Simulation summary

When an O atom (bonded to 2 Ga and 1 Zn; to 2 Ga and 2 Zn without the defect; 3.04 Å from the defect) at an O vacancy (charge +2; the missing O was bonded to 1 In, 2 Ga and 1 Zn; nearest metals Zn at 2.3 Å, In at 2.6 Å, Ga at 2.8 Å, Ga at 2.9 Å and Ga at 3.1 Å) in amorphous indium gallium zinc oxide with an atomic ratio of In:Ga:Zn = 1:3:6 is calculated with r2SCAN meta-GGA (remark: not checked against measurements; a learned potential made the glass; without the cell's charged background, about 0.2 eV higher per unit of positive charge; with the core hole its sign may differ), the O 1s BE shift (initial state only) vs. mean O BE of the defect-free film is -0.08 eV and the defect-induced initial-state shift in the O 1s binding energy of the same atom is -0.40 eV.
When an O atom (bonded to 2 In and 1 Ga; 3.59 Å from the defect) at an O vacancy holding two H (charge 0; as two H on metals; the missing O was bonded to 2 In and 1 Zn; nearest metals In at 2.0 Å, In at 2.4 Å, Zn at 3.2 Å, Ga at 3.3 Å and Ga at 3.6 Å) in amorphous InGaZnO4 is calculated with r2SCAN meta-GGA (remark: not checked against measurements; a learned potential made the glass; with the core hole its sign may differ), the O 1s BE shift (initial state only) vs. mean O BE of the defect-free film is -0.55 eV and the defect-induced initial-state shift in the O 1s binding energy of the same atom is 0.09 eV.
When an O atom (bonded to 1 In and 2 Zn; 3.56 Å from the defect) at an O vacancy (charge 0; the missing O was bonded to 2 In and 1 Ga; nearest metals Ga at 1.5 Å, In at 1.8 Å, Zn at 3.2 Å, In at 3.3 Å and Zn at 3.4 Å) in amorphous indium gallium zinc oxide with an atomic ratio of In:Ga:Zn = 5:1:6 is calculated with r2SCAN meta-GGA (remark: not checked against measurements; a learned potential made the glass; includes a lasting rearrangement of the glass; with the core hole its sign may differ), the O 1s BE shift (initial state only) vs. mean O BE of the defect-free film is -0.61 eV and the defect-induced initial-state shift in the O 1s binding energy of the same atom is -0.48 eV.
We ran r2SCAN meta-GGA on an O atom (bonded to 2 In and 2 Zn; 2.78 Å from the defect) at an O vacancy (charge +2; the missing O was bonded to 1 In, 1 Ga and 2 Zn; nearest metals Zn at 2.0 Å, Zn at 2.3 Å, In at 2.6 Å, Ga at 2.6 Å and In at 3.3 Å) in amorphous indium gallium zinc oxide with an atomic ratio of In:Ga:Zn = 3:1:2 (remark: not checked against measurements; a learned potential made the glass; without the cell's charged background, about 0.2 eV higher per unit of positive charge; with the core hole its sign may differ) and found that its O 1s BE shift (initial state only) vs. mean O BE of the defect-free film is 0.30 eV and its defect-induced initial-state shift in the O 1s binding energy of the same atom is -0.18 eV.
We ran r2SCAN meta-GGA on an O atom (bonded to 4 In; 3.17 Å from the defect) at an O vacancy holding two H (charge +2; as one H on metal and a hydroxyl; the missing O was bonded to 4 In; nearest metals In at 2.0 Å, In at 2.1 Å, In at 2.7 Å, In at 2.8 Å and In at 3.8 Å) in In2O3 (amorphous) (remark: not checked against measurements; a learned potential made the glass; without the cell's charged background, about 0.2 eV higher per unit of positive charge; with the core hole its sign may differ) and found that its O 1s BE shift (initial state only) vs. mean O BE of the defect-free film is 0.17 eV and its defect-induced initial-state shift in the O 1s binding energy of the same atom is 0.04 eV.
We ran r2SCAN meta-GGA on an O atom (bonded to 2 Ga and 2 Zn; 3.44 Å from the defect) at an O vacancy holding one H (charge -1; as H on metal; the missing O was bonded to 3 Ga; nearest metals Ga at 1.3 Å, Ga at 2.0 Å, Ga at 2.4 Å, Ga at 3.0 Å and Ga at 3.5 Å) in amorphous oxide of Ga and Zn in the atomic ratio 5:1 (remark: not checked against measurements; a learned potential made the glass; metals trap two of the electrons, and in HSE06 such forms are almost never as stable as charge +1; without the cell's charged background, about 0.2 eV higher per unit of positive charge; with the core hole its sign may differ) and found that its O 1s BE shift (initial state only) vs. mean O BE of the defect-free film is 0.02 eV and its defect-induced initial-state shift in the O 1s binding energy of the same atom is -0.45 eV.
When an O atom (bonded to 2 In and 2 Zn; 3.91 Å from the defect) at interstitial H (charge +1; as a hydroxyl; nearest metals Zn at 2.2 Å, Zn at 2.4 Å, Zn at 2.5 Å, Ga at 2.5 Å and In at 2.7 Å) in amorphous indium gallium zinc oxide with an atomic ratio of In:Ga:Zn = 1:1:2 is calculated with r2SCAN meta-GGA (remark: not checked against measurements; a learned potential made the glass; without the cell's charged background, about 0.2 eV higher per unit of positive charge; with the core hole its sign may differ), the O 1s BE shift (initial state only) vs. mean O BE of the defect-free film is 0.48 eV and the defect-induced initial-state shift in the O 1s binding energy of the same atom is 0.80 eV.
When an O atom (bonded to 3 Ga; 3.23 Å from the defect) at an O vacancy holding one H (charge +1; as H on metal; the missing O was bonded to 2 In and 2 Ga; nearest metals In at 2.2 Å, Ga at 2.4 Å, Ga at 2.4 Å, In at 2.8 Å and Ga at 3.4 Å) in amorphous oxide of In and Ga in the atomic ratio 1:1 is calculated with r2SCAN meta-GGA (remark: not checked against measurements; a learned potential made the glass; without the cell's charged background, about 0.2 eV higher per unit of positive charge; with the core hole its sign may differ), the O 1s BE shift (initial state only) vs. mean O BE of the defect-free film is 0.34 eV and the defect-induced initial-state shift in the O 1s binding energy of the same atom is -0.14 eV.